Simulation summary

When atomic C adsorbed on Mo(110) precovered with 10.7 O per nm² (1.12 nm² cell) is calculated with rev-vdW-DF2 (remark: the layer has a lower arrangement that the search missed), the Bader net charge Q$_{ads}$ is -1.37 e, the work function change upon adsorption, ΔΦ is 0.14 eV and the highest harmonic vibrational frequency of the adsorbate is 813 cm-1.
We ran r²SCAN+rVV10 on polar orthorhombic (Pca21) HfO2 with Mg on 3.12% of the cation sites and compensating vacancies on 1.56% of the O sites ((111) film at +1% biaxial strain, one quasi-random Hf31MgO63 cell, single domain, axis 1 the long one and 3 along the polarization as counted from fluorite) (remark: not checked against measurements) and found that its e33 is -1.21 C/m², its e31 is -1.77 C/m², its e32 is -1.44 C/m², its e15 is -0.29 C/m² and its e24 is 0.60 C/m².
When interstitial oxygen in zincblende Ge$_{0.5}$Si$_{0.5}$ (ordered cell, neutral defect) is calculated with DFT-PBEsol (remark: from a small supercell, whose images affect the defect strongly; rough, as an atom is too loosely held to be harmonic), the O self-force constant along the softest principal axis is 0.7 eV/Å², the middle eigenvalue of the on-site force-constant matrix of O is 4.3 eV/Å² and the O self-force constant along the stiffest principal axis is 46.9 eV/Å².
We ran r²SCAN+rVV10 on bare buckled-dimer Ge(100), p(2×2) cell, following hydrogen adsorption to 4.7 × 10¹⁴ cm⁻² (1.28 nm² surface cell) (remark: this method missed its lab check on level shifts) and found that its surface-modification-induced change in vacuum level relative to the electrostatic potential at the slab center is -0.14 eV.
When O interstitial in low-density amorphous InGaZnO$_{4}$ (5.24 g/cm³) (at a site where it rests at charge 0 as a peroxide ion, with O bonded to Ga at 1.91 Å, Ga at 1.95 Å, and O bonded to In at 2.17 Å) is calculated with HISS (remark: a learned potential made the glass; not checked against measurements, and a related check on crystals missed; a single hole may be bound too weakly; one site in one model; a lower form of another sort isn't counted), the U_eff is -0.55 eV.
When the etch step (*O)Si(OH)3 + HCOOH(g) → *OH + Si(OCHO)(OH)3(g) (HCOOH breaking the last Si-O back bond; once the site has reacted with 2 H2O) on amorphous SiO$_{2}$ surface with a coverage of 4.1 OH/nm² (Si site with initial Si-O bond lengths of 1.61, 1.61, 1.63 and 1.65 Å, cleavage of the 1.63 Å bond, 1.45 nm² surface cell) is calculated with r²SCAN+rVV10 (remark: one patch of a glass that a learned potential made; one site of one small amorphous model; the surface is metastable, as it has a lower form), the highest occupied energy level of the slab relative to vacuum after the reaction step and removal of any gaseous product is -7.99 eV, the lowest unoccupied energy level of the slab relative to vacuum after the reaction step and removal of any gaseous product is -1.53 eV and the Δμ per cell along the outward normal (final minus initial surface, any gaseous product removed) is 0.16 e Å.
We ran LAK on platinum telluride (PtTe) in R$\bar{3}$m (r2SCAN-relaxed structure) (remark: without dispersion, so weakly bound layers or chains may lie too far apart) and found that its (ρ₀λ)_a, constant mean free path is 10.4 ×10⁻¹⁶ Ω m², its ρλ along the c axis at constant λ is 20.5 ×10⁻¹⁶ Ω m² and its resistivity-mean free path product ρλ in the constant-λ approximation (from the orientationally averaged conductivity) is 12.5 ×10⁻¹⁶ Ω m².
We ran DD-PBE0 on HSE06 geometries on a vacancy of Ge in rutile GeO2 in P42/mnm (charge 0, spin 1, about Cs symmetry, nucleus: O with 3 Ge at 1.85 to 1.94 Å, 3.7 Å from the atom with the most spin, mean of 2 alike) (remark: a lower, rearranged state exists; the state is in doubt; the ground state is unsure) and found that its Fermi contact hyperfine coupling a$_{iso}$ of ¹⁷O is -1.94 MHz, its b(¹⁷O) in A∥ = a + 2b is -1.32 MHz, its e²qQ/h for ¹⁷O is 7.78 MHz and its local spin population from Voronoi analysis is 0.012 electrons.